Ca2MnO3 [Immm] / r2SCAN+U / d ln M/d ln V 0.10 / bulk modulus (K) 128 GPa
HfCrMn [Imma] / r²SCAN / d ln M/d ln V 1.81 / bulk modulus (K) 94.8 GPa
Hf3MnRu2 [P4/mmm] / r²SCAN / d ln M/d ln V 2.71 / bulk modulus (K) 153 GPa
Fe4Al13 [C2/m] / r²SCAN / d ln M/d ln V 6.51 / bulk modulus (K) 118 GPa
GdZn2 [Imma] / r²SCAN / d ln M/d ln V 0.12 / bulk modulus (K) 65.2 GPa
WMoMn2P4 [P-6m2] / r²SCAN / d ln M/d ln V 1.93 / bulk modulus (K) 146 GPa
Fe2Pd5Au2 [C2/m] / r²SCAN / d ln M/d ln V 0.23 / bulk modulus (K) 170 GPa
Ti5Al2 [C2/m] / r²SCAN / d ln M/d ln V 3.66 / bulk modulus (K) 111 GPa
FeNiPt4 [Cmmm] / r²SCAN / d ln M/d ln V 0.45 / bulk modulus (K) 241 GPa
Hf4FeCoP2 [Pm] / r²SCAN / d ln M/d ln V 2.25 / bulk modulus (K) 164 GPa
EuZn13 [Fm-3c] / r²SCAN / d ln M/d ln V 0.01 / bulk modulus (K) 87.2 GPa
Mn2TiSe4 [Cm] / r²SCAN / d ln M/d ln V 0.29 / bulk modulus (K) 51.7 GPa